Calculations on the reaction [C5H7O2]* + Hf(NEtMe)4 → NEtMe* + [C5H7O2]Hf(NEtMe)3* (Hf(NEtMe)4 = tetrakis(ethylmethylamido)hafnium) at a full inhibitor layer of acetylacetone (enol) (bound by Hacac → C5H7O2* + ½ H2; 2.7 per nm²) on bare W(110) (1.48 nm² cell) with rev-vdW-DF2//r2SCAN+rVV10 (remark: not checked against measurements; from a constrained structure, not a true saddle) yield a ΔE_TS (vs. separated reactants) of 4.35 eV and a surface reaction barrier starting from the adsorbed state of 5.10 eV. With r2SCAN+rVV10, we obtain for the reaction N-H* + RuCpEt(CO)2 → N-RuEt(CO)2* + CpH (RuCpEt(CO)2 = dicarbonyl(cyclopentadienyl)(ethyl)ruthenium) at a full inhibitor layer of acetic acid (bound by AcOH + NH2* → C2H3O2* + NH3; 4.3 per nm²), less one molecule per cell, on amorphous Si3N4 with 4.3×10¹⁴ cm⁻² NH2 and 4.3×10¹⁴ cm⁻² NH (A = 1.16 nm² per cell) (remark: not checked against measurements; its edge-sharing tetrahedra may be unusually reactive; one patch of a glass that a learned potential made; the slab has a lower form) a ΔE_TS (vs. separated reactants) of 1.58 eV, a surface reaction barrier starting from the adsorbed state of 2.44 eV, an increase in TS energy caused by the inhibitor, relative to the uninhibited surface, each at its best site of 0.71 eV, a reaction energy from the separated reactants to the adsorbed products of 1.08 eV and a reaction energy between isolated reactants and isolated products of 1.42 eV. Calculations on the reaction O-H* + MoCl5 → O-MoCl4* + HCl at a full inhibitor layer of CF3COOH (bound by CF3COOH + OH* → C2O2F3* + H2O; 3.4 per nm²) on a-SiO2 (4.1 OH/nm²) (A = 1.45 nm² per cell) with optB88-vdW//r2SCAN+rVV10 (remark: not checked against measurements; a higher saddle may lie on the way; one patch of a glass that a learned potential made; the slab has a lower form) yield a ΔE_TS (vs. separated reactants) of 1.65 eV, a surface reaction barrier starting from the adsorbed state of 2.39 eV and an increase in TS energy caused by the inhibitor, relative to the uninhibited surface, each at its best site of 2.27 eV. With rev-vdW-DF2//r2SCAN+rVV10, we obtain for the reaction O-H* + Si(nPr)Cl3 → O-Si(nPr)Cl2* + HCl (Si(nPr)Cl3 = trichloro(propyl)silane) on a-Al2O3 (7.2 OH/nm²) (A = 1.11 nm² per cell) (remark: r2SCAN+rVV10 missed its lab check on barriers; one patch of a glass that a learned potential made; other bonds change too; the slab has a lower form) a ΔE_TS (vs. separated reactants) of -0.57 eV. With optB88-vdW//r2SCAN+rVV10, we obtain for the reaction [C5H7O2]* + MoOF4 → F* + [C5H7O2]MoOF3* at a full inhibitor layer of acetylacetone (enol) (bound by Hacac → C5H7O2* + ½ H2; 3.3 per nm²) on bare Mo(110) (1.54 nm² cell) (remark: not checked against measurements; from a constrained structure, not a true saddle) a ΔE_TS (vs. separated reactants) of -0.08 eV. Calculations on the reaction Ru(chd)(CO)3 → Ru(chd)(CO)2* + CO* (Ru(chd)(CO)3 = tricarbonyl(1,3-cyclohexadiene)ruthenium) at a full inhibitor layer of aniline (bound by aniline → C6H6N* + ½ H2; 1.9 per nm²) on clean (0001) surface of ruthenium (A = 1.57 nm² per cell) with r2SCAN+rVV10 (remark: not checked against measurements; from a constrained structure, not a true saddle) yield a ΔE_TS (vs. separated reactants) of -4.00 eV and an increase in TS energy caused by the inhibitor, relative to the uninhibited surface, each at its best site of 0.06 eV. With r2SCAN+rVV10, we obtain for the reaction Si-O + H2O → Si-OH + H-O of one molecule with one Si-O bond in SiO2 (amorphous, Si:OH = 6:1, model formula Si36O75H6) (one bond selected for low E_TS, r = 1.63 Å, CN(attacked Si) = 4 O, CN(leaving O) = 2 Si, θ(Si–O–Si) = 138°) (remark: barely checked against measurements; the glass is a bond-switching model; probably about 0.2 eV too low, to judge by coupled cluster on molecules) an E_TS (vs. free gas + empty glass) of 0.31 eV and a barrier height from the molecule's lowest-energy configuration adjacent to the bond of 0.74 eV. With HSE06-D3(BJ)//r2SCAN+rVV10, we obtain for the reaction [C2H3O2]* + Hf(MeCp)2Me(OMe) → Me* + [C2H3O2]Hf(MeCp)2(OMe)* (Hf(MeCp)2Me(OMe) = methoxo(methyl)bis(methylcyclopentadienyl)hafnium) at a full inhibitor layer of acetic acid (bound by AcOH + OH* → C2H3O2* + H2O; 6.7 per nm²) on a-HfO2 (6.7 OH/nm²) (A = 1.19 nm² per cell) (remark: not checked against measurements; one patch of a glass that a learned potential made; other bonds change too) a ΔE_TS (vs. separated reactants) of 1.08 eV, a surface reaction barrier starting from the adsorbed state of 2.01 eV and a reaction energy from the separated reactants to the adsorbed products of 0.89 eV.